First-principles data

According to PBEsol, a (100)-oriented surface of tetragonal Ru2SrAs2 (space group I4/mmm, #139) (4.2 Å thick film) has a mean nearest-neighbour distance of 2.529 Å, a z_max − z_min of the slab's atomic positions of 2.778 Å and a shortest interatomic distance d_min of 2.361 Å. According to PBE+D3(BJ), a 2D form of monoclinic VHf2Se6 (space group C2/m, #12) (1L nanosheet) has a mean nearest-neighbour distance of 2.591 Å, a thickness excluding van der Waals radii of 3.247 Å, a unit cell dimension a of 3.599 Å and a b-axis length of 18.70 Å. At the PBEsol level, a (0001)-oriented surface of α-quartz silica (9.1 Å thick film) shows a mean nearest-neighbour distance of 1.603 Å, a z_max − z_min of the slab's atomic positions of 8.180 Å and a shortest interatomic distance d_min of 1.529 Å. At the PBEsol level, a (110)-oriented surface of L10 CuNi (10.5 Å thick film) shows a mean nearest-neighbour distance of 2.444 Å, a z_max − z_min of the slab's atomic positions of 8.761 Å and a shortest interatomic distance d_min of 2.407 Å. At the PBE level, the (100) surface of FeCoN (space group Pmn21) (4.2 Å film) shows a mean nearest-neighbour distance of 1.848 Å, a z_max − z_min of the slab's atomic positions of 2.910 Å and a shortest interatomic distance d_min of 1.807 Å. At the PBE+D3(BJ) level, a sheet of Sn2TeSSe2 (space group P2/m) (2 layers) shows a mean nearest-neighbour distance of 2.710 Å, a thickness excluding van der Waals radii of 9.791 Å and a mean interlayer distance of 6.405 Å. At the PBE level, a (11-20)-oriented surface of rhombohedral ordered InP0.5Sb0.5 (space group R3m, #160) (4.4 Å thick film) shows a mean nearest-neighbour distance of 2.606 Å, a z_max − z_min of the slab's atomic positions of 3.203 Å and a shortest interatomic distance d_min of 2.526 Å. According to r2SCAN+D3(BJ), a 2D form of monoclinic Hf3S2Se2Te2 (space group C2/m, #12) (number of layers: 2) has a mean nearest-neighbour distance of 2.629 Å, a thickness excluding van der Waals radii of 10.26 Å and a mean interlayer distance of 6.489 Å. According to PBE, the (010) surface of Ge2STe (space group Cm) (4.0 Å film) has a mean nearest-neighbour distance of 2.533 Å, a z_max − z_min of the slab's atomic positions of 2.122 Å and a shortest interatomic distance d_min of 2.439 Å. According to PBEsol, a (11-20)-oriented surface of trigonal Al2InN2As (space group P3m1, #156) (3.5 Å thick film) has a mean nearest-neighbour distance of 1.943 Å, a z_max − z_min of the slab's atomic positions of 2.920 Å and a shortest interatomic distance d_min of 1.797 Å. According to PBE, a (11-20)-oriented surface of trigonal zinc silicon nitride (ZnSiN2) (space group P3m1, #156) (10.7 Å thick film) has a mean nearest-neighbour distance of 1.775 Å, a z_max − z_min of the slab's atomic positions of 9.872 Å and a shortest interatomic distance d_min of 1.642 Å. At the r²SCAN level, a (111)-oriented surface of L12-ordered CuAu3 (4.6 Å thick film) shows a mean nearest-neighbour distance of 2.704 Å, a z_max − z_min of the slab's atomic positions of 2.493 Å and a shortest interatomic distance d_min of 2.704 Å. At the PBEsol level, a (110)-oriented surface of cubic Os2BeSi (space group Fm-3m, #225) (6.1 Å thick film) shows a mean nearest-neighbour distance of 2.438 Å, a z_max − z_min of the slab's atomic positions of 4.135 Å and a shortest interatomic distance d_min of 2.399 Å. At the PBEsol level, a (001)-oriented surface of orthorhombic titanium dioxide (TiO2) (space group Pnma, #62) (9.0 Å thick film) shows a mean nearest-neighbour distance of 1.841 Å, a z_max − z_min of the slab's atomic positions of 7.752 Å and a shortest interatomic distance d_min of 1.787 Å. According to r²SCAN, a (10-10)-oriented surface of trigonal magnesium plumbide (Mg2Pb) (space group P-3m1, #164) (11.7 Å thick film) has a mean nearest-neighbour distance of 3.043 Å, a z_max − z_min of the slab's atomic positions of 9.422 Å and a shortest interatomic distance d_min of 3.012 Å. According to PBEsol, the (110) surface of CoRu (space group P4/mmm) (7.2 Å film) has a mean nearest-neighbour distance of 2.440 Å, a z_max − z_min of the slab's atomic positions of 5.365 Å and a shortest interatomic distance d_min of 2.408 Å. At the rev-vdW-DF2 level, a 2D form of rhombohedral calcium chloride (CaCl2) (space group R-3m, #166) (1L nanosheet) shows a mean nearest-neighbour distance of 2.743 Å, a thickness excluding van der Waals radii of 2.833 Å and a unit cell dimension a of 4.069 Å. At the PBEsol level, a 2D form of GaIn5Se3Te2S shows a mean nearest-neighbour distance of 2.572 Å, a thickness excluding van der Waals radii of 5.434 Å, a unit cell dimension a of 6.948 Å, a b-axis length of 12.11 Å, an average bond length from In to its 4 closest atoms of 2.692 Å and an average bond length from Ga to its 4 closest atoms of 2.568 Å. According to PBEsol, a (110)-oriented surface of tetragonal SnSSe (space group I41md, #109) (10.6 Å thick film) has a mean nearest-neighbour distance of 2.569 Å, a z_max − z_min of the slab's atomic positions of 8.674 Å and a shortest interatomic distance d_min of 2.477 Å. According to PBE+D3(BJ), a 2D form of orthorhombic antimony selenide (Sb2Se3) (space group Pnma, #62) (1L nanosheet) has a mean nearest-neighbour distance of 2.713 Å, a thickness excluding van der Waals radii of 6.280 Å, a unit cell dimension a of 3.985 Å and a b-axis length of 9.674 Å. According to PBE+D3(BJ), a 2D form of 1T-tantalum disulfide (number of layers: 3) has a mean nearest-neighbour distance of 2.467 Å, a thickness excluding van der Waals radii of 14.68 Å and a mean interlayer distance of 5.791 Å. According to PBEsol, a thin film exposing the (110) face of indium arsenide (InAs) (approximately 13 Å thick, with Sb on the outermost As sites) has a mean nearest-neighbour distance of 2.640 Å, a thickness excluding van der Waals radii of 11.82 Å and a d_NN between a substituted site and the rest of the film of 2.757 Å. According to PBE+D3(BJ), a 2D form of monoclinic Sn2Zr2S5Se3 (space group Pm, #6) (number of layers: 2) has a mean nearest-neighbour distance of 2.560 Å, a thickness excluding van der Waals radii of 9.076 Å and a mean interlayer distance of 5.908 Å. At the PBEsol level, a (0001)-oriented surface of trigonal Rh3Si2 (space group P-3m1, #164) (15.1 Å thick film) shows a mean nearest-neighbour distance of 2.392 Å, a z_max − z_min of the slab's atomic positions of 13.10 Å and a shortest interatomic distance d_min of 2.346 Å. At the PBEsol level, a (100)-oriented surface of orthorhombic ordered Zr0.5Ti0.5Si (space group Pmn21, #31) (7.4 Å thick film) shows a mean nearest-neighbour distance of 2.487 Å, a z_max − z_min of the slab's atomic positions of 5.702 Å and a shortest interatomic distance d_min of 2.372 Å. At the PBEsol level, a (10-10)-oriented surface of NiAs-type chromium monotelluride (7.0 Å thick film) shows a mean nearest-neighbour distance of 2.741 Å, a z_max − z_min of the slab's atomic positions of 5.877 Å and a shortest interatomic distance d_min of 2.735 Å. At the PBE level, a (11-20)-oriented surface of rhombohedral ordered AlP0.5Sb0.5 (space group R3m, #160) (4.1 Å thick film) shows a mean nearest-neighbour distance of 2.398 Å, a z_max − z_min of the slab's atomic positions of 3.013 Å and a shortest interatomic distance d_min of 2.309 Å. According to PBEsol, the (110) surface of Ti (space group Fm-3m) (17.2 Å film) has a mean nearest-neighbour distance of 2.806 Å, a z_max − z_min of the slab's atomic positions of 15.52 Å and a shortest interatomic distance d_min of 2.730 Å. At the r2SCAN+D3(BJ) level, a sheet of Mo2S3Te (space group Cm) (2 layers) shows a mean nearest-neighbour distance of 2.447 Å, a thickness excluding van der Waals radii of 10.57 Å and a mean interlayer distance of 6.564 Å. At the PBEsol level, a (110)-oriented surface of chalcopyrite silver gallium selenide (6.3 Å thick film) shows a mean nearest-neighbour distance of 2.423 Å, a z_max − z_min of the slab's atomic positions of 4.987 Å and a shortest interatomic distance d_min of 2.331 Å. According to PBE, the (001) surface of Ta4N5 (space group I4/m) (4.3 Å film) has a mean nearest-neighbour distance of 2.115 Å, a z_max − z_min of the slab's atomic positions of 2.645 Å and a shortest interatomic distance d_min of 2.100 Å. According to PBEsol, the (100) surface of IrCu2Al3 (space group Cmmm) (4.2 Å film) has a mean nearest-neighbour distance of 2.532 Å, a z_max − z_min of the slab's atomic positions of 2.312 Å and a shortest interatomic distance d_min of 2.494 Å.